Calculated properties

Compound & Case & Functional & Remark & Result \\
\hline
Cu(111) (clean surface) & reaction HfCp(NMe2)3 → Hf(C5H5)(NMe2)2* + NMe2* (HfCp(NMe2)3 = (cyclopentadienyl)tris(dimethylamido)hafnium) at a full inhibitor layer of trichloro(propyl)silane (bound by Si(nPr)Cl3 → SiC3H7Cl2* + Cl*; 2.0 per nm²), supercell area of 1.48 nm² & optB88-vdW//r²SCAN+rVV10 & not checked against measurements; a product has no bond to the surface, and might desorb; other bonds change too; the inhibitors move aside, over an unknown barrier & ΔE$_{r}$ for forming the adsorbed products from the non-interacting reactants -0.49 eV \\
clean Si(001)-(2×1) surface with rebonded SB step edges & reaction SiH3CH3(g) → SiH2CH3* + H* (dissociative adsorption) at two neighbouring rebonded atoms at a step's foot (bare Si and bare Si), surface supercell of 4.73 nm² & HSE06-D3(BJ)//r²SCAN+rVV10 & not checked against measurements; a structure isn't fully relaxed; the steps were kept buckled, though a level form with spins is lower in some methods & product energy referenced to the separated reactants -2.58 eV \\
SiHN(CH$_{3}$)$_{2}$* dissociation to SiN(CH$_{3}$)$_{2}$* + H* over Si-terminated TiSi(210) (lattice constants b < c < a) & - & rev-vdW-DF2 & not checked against measurements & ΔE of reaction with adsorbates at infinite separation 0.14 eV \\
CH$_{3}$C(CH)O(a) → CH$_{3}$C(C)O(a) + H(a) on the Mo(321) facet & - & rev-vdW-DF2 & not checked against measurements & ΔE of reaction with adsorbates at infinite separation -0.74 eV \\
a-SiO$_{2}$ with a surface OH coverage of 4.1 per nm² & reaction O-H* + BuCHCH2 → O-(BuCHCH2·H)* (BuCHCH2 = 1-hexene), supercell area of 1.45 nm² & HSE06-D3(BJ)//r²SCAN+rVV10 & not checked against measurements; one patch of a glass that a learned potential made; the slab has a lower form & reaction energy from the separated reactants to the adsorbed products, with the surface annealed -1.22 eV \\
elementary step H$_{2}$O* → OH* + H* on EtCp-covered Ru(0001) (1.9 EtCp nm⁻²) & A = 1.59 nm² & r²SCAN+rVV10//rev-vdW-DF2 & not checked against measurements & ΔE of reaction with adsorbates at infinite separation -0.63 eV \\
reaction Ni(Me-amd)2* → Ni(Me-amd)* + Me-amd* on Ni/Si-terminated NiSi(111) & Me-amd: N,N'-dimethylacetamidinate & rev-vdW-DF2 & this method puts whole depositions too far uphill & ΔE of reaction with adsorbates at infinite separation -1.25 eV \\
*BBB → *B2 + *B on the Al/Ir-terminated IrAl(110) facet & - & r²SCAN+rVV10//rev-vdW-DF2 & not checked against measurements & ΔE of reaction with adsorbates at infinite separation 0.16 eV \\
a-Al$_{2}$O$_{3}$ with a surface OH coverage of 7.2 per nm² & reaction O-H* + Ru(cymene)(chd) → O-Ru(cymene)(chd·H)* (Ru(cymene)(chd) = (1,3-cyclohexadiene)(p-cymene)ruthenium), supercell area of 1.11 nm² & ωB97M-V//r²SCAN+rVV10 & not checked against measurements; one patch of a glass that a learned potential made; the slab has a lower form & ΔE$_{r}$ for forming the adsorbed products from the non-interacting reactants -0.68 eV \\
CHOH* → CH* + OH* on Al-terminated Al$_{3}$Ta(110) & - & r²SCAN+rVV10//rev-vdW-DF2 & not checked against measurements & ΔE of reaction with adsorbates at infinite separation -1.85 eV \\
reaction Ti(CH3CH(CH3)O)3* → Ti(CH3CH(CH3)O)2* + CH3CH(CH3)O* on Al-terminated γ-TiAl(110) & - & optB88-vdW//rev-vdW-DF2 & this method puts whole depositions too far uphill & ΔE of reaction with adsorbates at infinite separation 0.50 eV \\
reaction AlCpCl* → Al(Cp)* + Cl* on Al/Rh-terminated RhAl(110) & - & RPBE//rev-vdW-DF2 & this method puts whole depositions too far uphill & ΔE of reaction with adsorbates at infinite separation -0.28 eV \\
the reaction H2O2* → OOH* + H* on Ir(111) & - & r²SCAN+rVV10//rev-vdW-DF2 & not checked against measurements & ΔE of reaction with adsorbates at infinite separation -0.06 eV \\
Cu$_{2}$O(100) with a bridging OH density of 5.6 nm⁻², as a model of the native oxide on Cu & reaction O-H* + RuCpEt(CO)2 → O-Ru(C5H5)(CO)2* + C2H6 (RuCpEt(CO)2 = dicarbonyl(cyclopentadienyl)(ethyl)ruthenium), supercell area of 1.43 nm² & optB88-vdW//r²SCAN+rVV10 & not checked against measurements & ΔE$_{r}$ for forming the adsorbed products from the non-interacting reactants -0.82 eV; energy of the separated products relative to the separated reactants -0.70 eV; energy required to desorb the gaseous product 0.12 eV \\
Si monolayer on Ge(001)-(2×1), bare except at the reaction site & reaction Cl* + H* → HCl(g) (recombinative desorption) at neighbouring atoms of two dimers in one row (Si-Cl and Si-H), surface supercell of 2.56 nm² & HSE06-D3(BJ)//r²SCAN+rVV10 & not checked against measurements; a state with two lone dangling bonds may have a lower, spin-polarized form & energy of reaction to the separated products 2.67 eV; ΔE$_{r}$ to the adsorbed product state, prior to desorption 2.27 eV; energy of desorption of the gaseous product 0.40 eV \\
elementary step CH$_{2}$* → CH* + H* on the Si-terminated (011) surface of MnP-type RhSi (axes b < a < c) & - & r²SCAN+rVV10//rev-vdW-DF2 & not checked against measurements & ΔE of reaction with adsorbates at infinite separation 0.74 eV \\
bare TiN(100) & reaction OctPO3H2 → C8H18O3P* + H* (by O-H scission, with the H going to the surface's N; OctPO3H2 = octylphosphonic acid), 1.78 nm² cell & RPBE//r²SCAN+rVV10 & not checked against measurements & ΔE$_{r}$ for forming the adsorbed products from the non-interacting reactants -0.30 eV \\
amorphous TiO2 with 4.1 OH per nm² & reaction Ru(tmm)(CO)3 → Ru(tmm)(CO)2* + CO (Ru(tmm)(CO)3 = tricarbonyl(trimethylenemethane)ruthenium) at a full inhibitor layer of 3-hexyne (bound by hexyne + H* → C6H11*; 2.7 per nm²), 1.46 nm² cell & r²SCAN+rVV10 & not checked against measurements; one patch of a glass that a learned potential made & ΔE$_{r}$ for forming the adsorbed products from the non-interacting reactants 1.73 eV; energy of the separated products relative to the separated reactants 2.00 eV \\
SiHCl* dissociation to SiH* + Cl* over the hexagonal MoSi$_{2}$(10$\bar{1}$1) surface with Si termination & - & optB88-vdW//rev-vdW-DF2 & not checked against measurements & ΔE of reaction with adsorbates at infinite separation -0.41 eV \\
bare C54-TiSi2(001) & reaction [C4H9S]* + MoCl5 → Cl* + [C4H9S]MoCl4 at a full inhibitor layer of butanethiol (bound by BuSH → C4H9S* + H*; 5.1 per nm²), less one molecule per cell,, 1.57 nm² cell & optB88-vdW//r²SCAN+rVV10 & not checked against measurements; the slab has a lower form & energy of the separated products relative to the separated reactants 0.44 eV \\
SiCl(CH$_{3}$)$_{2}$(a) → Si(CH$_{3}$)$_{2}$(a) + Cl(a) on the Co(0001) facet & - & optB88-vdW//rev-vdW-DF2 & not checked against measurements & ΔE of reaction with adsorbates at infinite separation -0.33 eV \\
otherwise clean mixed-dimer InP(001)-(2×4) surface & reaction H* + H* → H2(g) (recombinative desorption) at the two atoms of one dimer (In-H and P-H), surface supercell of 2.77 nm² & RPBE//r²SCAN+rVV10 & not checked against measurements & energy of reaction to the separated products 0.10 eV; ΔE$_{r}$ to the adsorbed product state, prior to desorption 0.12 eV; energy of desorption of the gaseous product -0.02 eV \\
amorphous Ta2O5 with 4.7 OH per nm² & reaction Ru(EtCp)2 → Ru(EtCp)* + EtCp* (Ru(EtCp)2 = bis(ethylcyclopentadienyl)ruthenium), 1.27 nm² cell & optB88-vdW//r²SCAN+rVV10 & not checked against measurements; one patch of a glass that a learned potential made; the slab has a lower form & ΔE$_{r}$ for forming the adsorbed products from the non-interacting reactants 0.82 eV \\
Langmuir–Hinshelwood step cyclo[CCHCH(O)CHCHCH](a) + O(a) → cyclo[CCCH(O)CHCHCH](a) + OH(a) over Rh(211) & - & r²SCAN+rVV10//rev-vdW-DF2 & not checked against measurements; the slab's lower magnetic state isn't used & ΔE of reaction with adsorbates at infinite separation -0.65 eV \\